Simulation summary

[PET-OMat-S (machine-learned potential)] Ag2Ni3In [R-3m]: ΔE_f = 0.1 eV per atom
[DFT-PBEsol] Ti2Zr3WC3 [P3m1]: ΔE_f = -0.5 eV per atom
[PET-OMAD-S (machine-learned potential)] HfO2 [Pca21], -2% biaxial strain in the (001) plane: mean phonon thermal conductivity κ_ph at a temperature of 300 K = 12.79 W/m·K, mean phonon thermal conductivity κ_ph at room temperature, excluding phonon-isotope scattering = 12.84 W/m·K [experiment: unstrained HfO2 (phase not stated): thermal conductivity = 1.73 W/(m K) (ceramic, density 9.0 g/cm3)]
[DFT-HSE06] MgAgZn [P-6m2] (remark: without LO-TO splitting): highest phonon wavenumber at q = 0 (without LO–TO splitting) = 195 cm^-1
[r2SCAN-L] CaNi2Si [P6_3/mmc]: electronic DOS in a window of about ±0.2 eV centered on the Fermi energy = 0.564 states/eV per atom
[GAM] Mg2LaTaSe6 [R-3]: θ_D from elastic constants = 237.3 K
[r2SCANh] MgPb3Sn2Te6 [P3m1]: calculated lowest direct bandgap = 0.980 eV
[DFT-PBEsol] ZnNi2Ga [P4/mmm]: ΔE_f = -0.4 eV per atom
[DFT-r2SCAN] gamma′-Pt3Al, uniaxially strained by -2.25% along [111]: calculated band gap E_g = 0.0 eV
[GW (G0W0@r2SCAN)] zinc-blende aluminium nitride, +1.12% shear deformation between [110] and [001]: calculated band gap E_g = 5.0 eV [experiment: unstrained AlN (zinc blende, F-43m): band gap = 5.34 eV (indirect)]
[DFT-r2SCAN] Li2ZnSnTe4 [I-42m] (remark: doubtful): CBM effective mass = 0.24 m_0
[PET-OMat-S (machine-learned potential)] Mo3Zn [Pm-3n]: volume per atom = 15 Å³/atom
[r2SCAN+D3(BJ)] Ag5Sn [P-62m], -1% (0001) biaxial strain: electronic DOS in a window of about ±0.2 eV centered on the Fermi energy = 0.294 states/eV per atom, energy difference ΔE with respect to the unstrained lattice = 2.141 meV per atom, ⟨σ_∥⟩ (tension positive) = -2.051 GPa
[DFT-r2SCAN] ZrTaRh2 [P4/mmm]: ΔE_f = -0.6 eV per atom
[optB88-vdW] K2Li2ZrTe4 [C222]: calculated band gap E_g = 1.4 eV
[r2SCAN+rVV10+SOC] Cs2PbF2Cl2 [I4/mmm]: ΔE_f = -2.4 eV per atom
[B1WC] MoN2 (molybdenum dinitride) [P-6m2]: volume per atom = 9 Å³/atom
[PBE0] ordered Sn0.125Si0.875 [I-42m], pressurized to 2 GPa: calculated band gap E_g = 1.6 eV
[DFT-HSE06] La2NiCuC [P4/mmm]: volume per atom = 21 Å³/atom
[DFT-HSE06] MgZn2In2Se6 [P1], +2% (100) biaxial strain: calculated lowest direct bandgap = 1.911 eV, energy difference ΔE with respect to the unstrained lattice = 4.462 meV per atom, ⟨σ_∥⟩ (tension positive) = 1.305 GPa
[SevenNet-l3i5 (machine-learned potential)] CaCu3B2 [P6/mmm]: lowest zone-centre optic mode frequency (negative when imaginary) = 139.9 cm^-1
[DFT-HSE06] K5AuO2Te [P4/mmm]: calculated band gap E_g = 2.5 eV
[DFT-r2SCAN] CdIn2SiP4 [I-42m]: volume per atom = 23 Å³/atom
[DFT-HSE06] Ga4AlP2Sb3 [Cm]: calculated band gap E_g = 1.1 eV